Y2NiRh3Ge4 [P-4m2]
functional: DFT (r2SCAN)
ρλ figure of merit along the worst transport axis: 25.7 ×10⁻¹⁶ Ω m²
spin polarisation of the current: 8 %

Al7AuLa2 [P-4m2, #115]
functional: DFT (r2SCAN)
La 5d projected DOS at the Fermi level (states/eV per La atom): 0.34
La 4f projected DOS at the Fermi level (states/eV per La atom): 0.098
Au 5d projected DOS at the Fermi level (states/eV per Au atom): 0.044
Al 3p projected DOS at the Fermi level (states/eV per Al atom): 0.16